{"formula": "low-density non-crystalline InGaZnO4 (mass density 5.24 g/cm³)", "case": "In atom (bonded to 5 O at 2.00 to 2.64 Å), defect-free, quenched sample 3", "xc": "r2SCAN with semicore states", "remark": "such values missed their lab check, which had only other elements; a learned potential made the glass", "¹¹⁵In NMR quadrupolar coupling parameter C_Q [MHz]": 398}
{"formula": "the reaction COOH* → CO* + OH* on Ni/Si-terminated NiSi(010) (axes b < a < c)", "xc": "harmonic transition-state theory on r2SCAN+rVV10//rev-vdW-DF2", "remark": "the same calculation in rev-vdW-DF2 missed its lab check on barriers; the saddle is mainly another motion than the bond's breaking", "log₁₀ of the forward rate constant k_f (s⁻¹) at 200 °C": 5.8, "log₁₀ of the forward rate constant k_f (s⁻¹) at 300 °C": 7.2, "log₁₀ of the forward rate constant k_f (s⁻¹) at 400 °C": 8.1, "common logarithm of the rate constant of the back reaction in s⁻¹ per site, at 300 °C and unit coverages": -1.0}
{"formula": "substitutional N on the Se site in freestanding 2H-WSe2 monolayer", "xc": "r2SCAN+rVV10", "remark": "such values missed their lab check", "(+/0) thermodynamic transition level above the valence band edge [eV]": -0.25, "(+/0) thermodynamic transition level below the conduction band edge [eV]": 1.96, "position of the +1/0 defect transition level relative to E_vac [eV]": -5.60, "(0/-) thermodynamic transition level above the valence band edge [eV]": 0.71, "(0/-) thermodynamic transition level below the conduction band edge [eV]": 1.00, "position of the 0/-1 defect transition level relative to E_vac [eV]": -4.64}
{"formula": "CHC on the Ru/Si-terminated CsCl-type RuSi(110) surface", "xc": "RPBE//rev-vdW-DF2", "remark": "the same calculation in rev-vdW-DF2 missed its lab check", "formation energy (reference species: CH4(g), H2(g)) [eV]": 3.97}
{"formula": "amorphous InZnO_x (In/Zn = 1/2)", "case": "In atom (neighbours O at 2.06, 2.09, 2.10, 2.10 and 2.32 Å; nearest metal Zn at 2.85 Å; 2.62 Å from the defect) at interstitial H (charge 0; as H on metal; nearest metals Zn at 2.2 Å, In at 2.5 Å, In at 2.6 Å, In at 2.9 Å and Zn at 3.0 Å)", "xc": "LAK on r2SCAN geometries", "remark": "a learned potential made the glass; the structure isn't a minimum in HSE06; the isotropic part lacks core polarization; this form is never the stable one in HSE06", "isotropic ¹¹⁵In HFCC [MHz]": -74.5, "principal value of A(¹¹⁵In) with the smallest magnitude [MHz]": -73.1, "middle eigenvalue of the In-115 hyperfine matrix (ordered by magnitude) [MHz]": -74.5, "largest-magnitude principal value of the ¹¹⁵In hyperfine tensor [MHz]": -76.0}
{"formula": "N/Mo(100) with 5.1 N atoms nm⁻² adsorbed on the originally clean surface", "case": "0.79 nm² cell", "xc": "r2SCAN+rVV10", "remark": "r2SCAN+rVV10's magnetism here may be an artefact", "N_broken (back bonds, per cell)": 0.0}
{"formula": "formation of singlet trigonal bipyramidal [InF2(OH)(H2O)2] from singlet octahedral [InF2(OH)(H2O)3] in aqueous solution", "case": "balanced by liquid water", "xc": "LC-ωPBE-D3(BJ)/SMD//B3LYP-D4 with no outer waters", "remark": "not checked against measurements", "standard free energy change ΔG° at 25 °C [kJ/mol]": 4.4}
{"formula": "SiI4 adsorbed on Co/Si-terminated CoSi(100)", "xc": "RPBE//rev-vdW-DF2", "remark": "the same calculation in rev-vdW-DF2 missed its lab check on binding energies; an adsorbate has partly split", "harmonic ΔG_ads at 200 °C, 10 Pa [eV]": -0.15, "harmonic ΔG_ads at 300 °C, 10 Pa [eV]": 0.11, "harmonic ΔG_ads at 400 °C, 10 Pa [eV]": 0.36}
{"formula": "reaction cyclo[C(CC)CCCHCHCH]* → cyclo[C(C)CCCHCHCH]* + C* on Ru(10-15)", "xc": "r2SCAN+rVV10//rev-vdW-DF2", "remark": "the same calculation in rev-vdW-DF2 missed its lab check", "barrier height from the adsorbed reactant to the transition state [eV]": 1.51}
{"formula": "CaAu", "sg": "#63", "case": "r2SCAN structure, axes a < c < b", "xc": "r2SCAN + SOC + Boltzmann transport with a constant mean free path", "remark": "the same calculation in r2SCAN missed its lab check", "effective carrier density derived from the magnitude of the averaged Hall coefficient at 295 K [×10²² cm⁻³]": 21.2, "carrier Hall mobility normalised to a mean free path of 1 nm at 295 K [cm²/(V s)]": 0.207}
{"formula": "amorphous In-Ga-Zn oxide (In:Ga:Zn = 2:1:2)", "case": "In atom (neighbours O at 2.10, 2.19, 2.22, 2.27 and 2.28 Å; H at 1.89 Å; nearest metal In at 3.24 Å; 1.89 Å from the defect) at an O vacancy holding two H (charge 0; as two H on metals; the missing O was bonded to 2 In and 2 Zn; nearest metals In at 2.2 Å, In at 2.2 Å, Zn at 2.6 Å, Zn at 3.1 Å and In at 3.7 Å)", "xc": "DFT (r2SCAN)", "remark": "such values missed their lab check, which had only other elements; a learned potential made the glass; the sign means little, as η is near 1", "¹¹⁵In NMR quadrupolar coupling parameter C_Q [MHz]": -113, "EFG asymmetry parameter η": 0.97}
{"formula": "single Zr atom on free-standing graphene with a mono-H-terminated divacancy (4 rim atoms, one H each)", "case": "at its deepest site", "xc": "r2SCAN+rVV10", "remark": "a lower state that displaces an atom of the sheet isn't counted", "absolute out-of-plane displacement from the sheet mid-plane [Å]": 0.90, "Bader charge on the Zr atom [e]": 1.77, "Hirshfeld spin moment of Zr [μB]": 0.00, "total spin moment M_tot [μB]": 0, "shortest Zr–C interatomic distance [Å]": 2.26}
{"formula": "anatase TiO2 with 1 Y for Ti and 1 V for Ti in 8 formula units", "case": "lowest arrangement found, stress-free, space group Cm, the ideal anatase cell's axes a ≤ b", "xc": "r2SCAN+rVV10", "remark": "not checked against measurements; functionals give different space groups", "cell parameter a [Å]": 3.695, "lattice parameter b [Å]": 3.828, "lattice parameter c [Å]": 10.224, "V/f.u. [Å3]": 36.16}
{"formula": "a-HfO2 with an OH site density of 6.7 sites/nm²", "case": "dimethylbis(methylcyclopentadienyl)hafnium adsorbed on a full inhibitor layer of butanethiol (bound by BuSH + OH* → C4H9S* + H2O; 3.3 per nm²), 1.19 nm² cell", "xc": "ωB97M-V//r2SCAN+rVV10", "remark": "not checked against measurements; one patch of a glass that a learned potential made", "adsorption energy for molecular (undissociated) adsorption, negative if favorable [eV]": -0.96}
{"formula": "non-crystalline La2Si2O7", "case": "reaction La-O + HF → La-F + H-O of one molecule with one La-O bond, at one 2.36 Å bond picked for a low transition state and for a low product, with the attacked La bonded to 7 O, and the leaving O to 3 La at angles of 109° and 110° to the bond", "xc": "PBE0-D3(BJ) on r2SCAN+rVV10 geometries", "remark": "a learned potential made the glass", "computed zone-center band gap of the bare supercell before adding the molecule [eV]": 6.59}
{"formula": "β-Si3N4(0001), surface coverage 6.0 NH2 nm⁻² and 6.0 NH nm⁻²", "case": "reaction N-MoF5* + N2H4 → N-MoF4(NHNH2)* + HF (co-reactant's ligand exchange; following N-H* + MoF6 → N-MoF5* + HF; the grafted Mo is bonded to one N of the surface; one surface proton has also moved), 1.50 nm² cell", "xc": "rev-vdW-DF2//r2SCAN+rVV10", "remark": "not checked against measurements", "pre-reaction adsorption energy, negative when bound [eV]": -0.61, "reaction energy after desorption of the gaseous product, relative to the separated reactants [eV]": 0.06, "ΔE_rxn from the separated reactants to the separated products, at the most favourable site found [eV]": 0.03, "ΔE_rxn from the separated reactants to the adsorbed products, prior to desorption [eV]": -0.60, "energy needed to release the adsorbed product into the gas phase [eV]": 0.66}